Formula	Symmetry	Method	Result
PtSi3P4	I-42m	r2SCAN with the gap of HSE06, with independent particles	film extinction coefficient at 365 nm 3.03; thin-film refractive index (n) at λ = 365 nm 3.70
GaNiO3	P-1	r2SCAN+U	magnetization M 0.00 μ_B/atom